First-principles data

Task: estimate the PBEsol on HSE06 bands + spin-orbit coupling result for TeS2 (space group C2, no. 5) (under 3 GPa pressure).
Answer: electron mobility averaged over all directions at 300 K 70.59 cm² V⁻¹ s⁻¹ and direction-averaged hole drift mobility at 300 K 151.0 cm² V⁻¹ s⁻¹

Task: estimate the PBEsol on HSE06 bands + spin-orbit coupling result for Al3As2Sb (space group I-4m2, no. 119).
Answer: electron mobility averaged over all directions at 300 K 373.4 cm² V⁻¹ s⁻¹, ab-plane electron mobility μ_e at T = 300 K 429.4 cm² V⁻¹ s⁻¹, electron mobility (∥ c, 300 K) 261.4 cm² V⁻¹ s⁻¹, average in-plane electron mobility at 300 K (strain plane) 429.4 cm² V⁻¹ s⁻¹, μ_e at 300 K (⊥ strained plane) 261.4 cm² V⁻¹ s⁻¹ and direction-averaged hole drift mobility at 300 K 565.6 cm² V⁻¹ s⁻¹